Calculated properties

Compound, Space group, Method, Calculated E_g (direct) [eV]
TaVO5, Pnma, r²SCAN+U, 2.60